Calculated properties

crystal & case & theory & remark & result \\
\hline
O vacancy near the interface of SiO2 on polar 4H-SiC surfaces & 2.6 Å into the amorphous SiO2 from interface 2, the C face, (000-1), of 4H-SiC against SiO2, total charge 0, reaction: Si-Si + H2O → Si-OH + H-Si & HSE06 & one path at one site in one model; an end point may not be fully relaxed; the top is that of the reactants' approach, before the bond breaks; the reactants have a lower arrangement; the bond breaks after this top; not checked against measurements & activation energy of the forward reaction 0.71 eV \\
SiO2/Si(001) & Si dangling bond (backed by three Si, a centre of the Pb family) near the interface, 0.9 Å into the Si from interface 1, total charge 0, reaction: Si-H + H2O → Si-OH + H2 & r²SCAN & one path at one site in one model; the reactants have a lower arrangement; not checked against measurements & activation energy of the forward reaction 1.29 eV; reaction energy -0.68 eV \\
a regular Si-O bond near the interface of SiO2 on Ge(001) & 1.8 Å into the amorphous SiO2 from interface 1, total charge 0, reaction: Si-O + H2 → Si-H + H-O & RPBE & one path at one site in one model; may include a change elsewhere in the stack; not checked against measurements & activation energy of the forward reaction 2.40 eV; energy of the transition state relative to the final state 1.15 eV; reaction energy 1.26 eV \\
regular Al–O bond near the interface between amorphous SiO2 and amorphous Al2O3 on top of it & 0.1 Å into the amorphous Al2O3 from interface 2, total charge 0, reaction: Al-O + H2 → Al-H + H-O & r2SCAN+rVV10 & one path at one site in one model; the bonds that change differ from those named; more than one step, with one saddle converged; not checked against measurements & activation energy of the forward reaction 1.97 eV; energy of the transition state relative to the final state 1.08 eV \\
O monovacancy near the interface of Al2O3-capped, In-terminated InP(001) & 1.1 Å into the amorphous Al2O3 from interface 1, the upper cation-terminated (001) face of InP against Al2O3, total charge +1, reaction: H in the O vacancy → the vacancy + H on a nearby anion & r²SCAN & one path at one site in one model; not checked against measurements & activation energy of the forward reaction 1.37 eV \\
Si_db (back-bonded to two Si and one O) in the vicinity of the interface of HfO2/SiO2 on a Si(001) substrate (model no. 2) & 0.5 Å into the Si from interface 1, the upper (001) face of Si against SiO2, total charge -1, reaction: Si-H + H in a bond of the channel → bare Si + H2 & r²SCAN & one path at one site in one model; the bonds that change differ from those named; an end point may not be fully relaxed; the reactants have a lower arrangement; the same calculation in HSE06 missed its lab check & activation energy of the forward reaction 1.14 eV \\
O vacancy near the SiO2/Si0.75Ge0.25(001) interface, Si0.75Ge0.25 coherently strained to Si & 0.9 Å into the Si0.75Ge0.25 from interface 1, total charge 0, reaction: among the atoms of Si-Si + NH3, a step that breaks N-H and forms Si-H & r2SCAN+rVV10 & one path at one site in one model; a more direct path may be much lower; not checked against measurements & activation energy of the forward reaction 0.47 eV; energy of the transition state relative to the final state 0.85 eV \\
an As dangling bond (backed by one As, one Ga and one In) near the interface of Al2O3 on As-terminated In0.5Ga0.5As(001) & 1.4 Å into the In0.5Ga0.5As from interface 2, the lower As-terminated (001) face of In0.5Ga0.5As against Al2O3, total charge 0, reaction: among the atoms of As• + H2S, a step that forms As-S & r²SCAN & one path at one site in one model; a more direct path may be much lower; the start was held apart, and is no minimum; a doubtful saddle; no saddle lies above both ends; not checked against measurements & activation energy of the forward reaction 0.00 eV \\